compound & space group & system & method & change in total cell magnetisation on addition of one selenium atom [μB] \\
\hline
TiZr$_2$C$_2$ & C2/m & selenium interstitial & r²SCAN & 0.00 \\